delafossite PdCoO₂ in R3̄m, no. 166, ε = +1.5% along [11̄00], all other strain components zero by PBEsol+DMFT → maximum PM-phase persistent d-shell moment 0.091 μB, largest equal-time local magnetic moment of any d shell 1.035 μB, ratio of the quasiparticle effective mass to the band mass 1.256
In4B2N4AsP in Cm by DFT (PBEsol) → formation enthalpy -0.13 eV per atom
Hf3Al2B4 in R32 by hybrid DFT (HSE06) → cell volume per atom 12.4 A^3/atom
Cd3SnSeTe3 in P4/mmm by DFT (PBEsol) → cell volume per atom 26.8 A^3/atom
Heusler HfCo₂Ga by SOGGA (remark: without LO-TO splitting) → maximum zone-center phonon frequency (no LO-TO splitting) 224 cm^-1
BaCaAs₂ in P6̄m2, no. 187, +1% strain applied along the [11̄00] axis by optB88-vdW → strain-induced change in total energy 0.544 meV/atom, uniaxial tensile stress (negative in compression) 0.557 GPa
Ti₄O₅ in I4/m, no. 87 by MACE-MPA-0 (machine-learned potential) → cell volume per atom 10.3 A^3/atom
L12 CrNi₃ by DFT (r2SCAN) → cell volume per atom 11.0 A^3/atom
HfSiGe₂O₈ in Pmmm, no. 47 by AM05 → calculated VBM–CBM gap 1.54 eV
KC₄N₃ in P1̄, no. 2 by DFT (PBEsol) → formation enthalpy 0.13 eV per atom
Lu₃Ni₂Au in P4/mmm, no. 123 by hybrid DFT (HSE06) → DOS near EF (about ±0.2 eV) 0.479 states/eV per atom, arithmetic mean of the Voigt and Reuss shear moduli 40.92 GPa, VRH-averaged elastic modulus E 107.5 GPa, elastic constant C11 146.9 GPa, elastic constant C12 68.85 GPa, elastic constant C13 66.48 GPa
Ba2Al in I4/mmm by DFT (LDA) (remark: doubtful: it relaxed to a cell whose proportions differ from the given one's by over 8%) → formation enthalpy -0.18 eV per atom